DFT results

Within r2SCAN, AuGeP (C2) (at 300 K) is found to have a median free path (heat carriers) of 190 nm, a median speed (heat carriers) of 2.1 km/s and a median lifetime (heat carriers) of 77 ps.